First-principles data

According to HISS+SOC, Ba2Ca2Ag4AsP3 [Cm] has a hole effective mass (harmonic mean over directions) of 0.140 m_0 and an enthalpy of mixing ΔH_mix from the P-3m1 end members BaCaAg2As2 and BaCaAg2P2 of 2.260 meV/atom.
According to r²SCAN, SrAgSn3 [I4mm] has a V/N of 28.1 Å3/atom.
At the GW (G0W0@HSE06) level, PdPbF6 [R-3] shows a theoretical direct band gap of 5.533 eV.
At the HISS level, HgGa4As4S [R3m] shows an electron band mass of 0.08 m_0.
At the PBEsol level, Rh2CuGa [Fm-3m] shows a V/N of 12.9 Å3/atom.
According to PET-MAD-S 1.6 (machine-learned potential), BaCu2Al [R-3m] (uniaxial strain ε = +1.5% along [0001]) (remark: without LO-TO splitting) has a highest optical phonon frequency at Γ of 306 cm-1.
According to PBEsol, HfSn3O8 [Pmmm] has a theoretical electronic band gap of 1.57 eV.
At the HSE06 level, HfNiCuSi2 [I-4m2] shows a V/N of 13.7 Å3/atom.
At the PBEsol level, In5As3S2O [Pmm2] shows a Debye temperature (elastic) of 195.6 K.
At the r²SCAN level, SiO2 (silica) [I-42d] shows a highest Γ-point phonon frequency of the simulation cell of 1130 cm-1.
According to HSE06, BeZn3Te4 [I-42m] (biaxially strained by -1% in the (001) plane) has a theoretical direct band gap of 2.757 eV.
According to PBEsol, Al3P2As [Imm2] has a theoretical direct band gap of 1.443 eV.
At the HSE06 level, C11b Cr2Al shows a V/N of 12.2 Å3/atom.
According to MS-PBEl, LaZnSi [P63/mmc] has a formation energy per atom of -0.63 eV/atom.
According to r²SCAN, Ba2Br5 [Ibam] (-0.75% biaxial strain in the (001) plane) has an a-axis lattice constant of 8.598 angstrom, a lattice parameter b of 16.90 angstrom, a c-axis lattice parameter of 6.317 angstrom, a density ρ of 4.879 g/cc, an avg. NN distance r_NN of 3.226 angstrom and a shortest Br–neighbor distance in the first coordination shell of 3.159 angstrom.
At the PET-OMAD-S (machine-learned potential) level, PbHg2ZnTe4 [R3m] shows a formation energy per atom of -0.17 eV/atom.